crystal; symmetry; case; functional; remark; conduction band minimum below the vacuum level [eV]
F6MgMn2; R-3, #148; (0001)-oriented surface, 10.1 Å slab; PBEsol+U+SOC; -; 3.48
MoSSe3W; P21/m, #11; 2D form, 4-layer slab; TM; -; 3.81
sodium gallate; Pna21, #33; (0 1 0)-oriented surface, 7.2 Å slab; r2SCAN; -; 3.04
BiSbSeTe2; -; 2D form; WC; doubtful; 4.41
AsIRa2; R-3m, #166; (11-20)-oriented surface, 9.8 Å slab; r²SCAN+D3(BJ)-ATM; -; 1.83
CdF6Hf; -; (001) slab, thickness of about 8 Å, with substitution of the outermost F by Cl; PBEsol; -; 4.67
uranyl fluoride; R-3m, #166; 2D form, 2-layer slab; r2SCAN; -; 6.40
F8Ni2SrZn; Cmmm, #65; (1 0 0)-oriented surface, 10.2 Å slab; WC; -; 6.45
GeRhTe3; R-3, #148; 2D form, 1 layer thick; r²SCAN+D3(BJ); -; 4.31
InSbTe2; R3m, #160; (11-20)-oriented surface, 6.4 Å slab; PBEsol; -; 4.23
PbSSeSn; P21/m, #11; (0 1 0)-oriented surface, 6.3 Å slab; HSE12s; -; 3.79
ordered GaAs0.6Sb0.4; I-4m2, #119; (1 0 0)-oriented surface, 6.2 Å slab; PBEsol; -; 4.63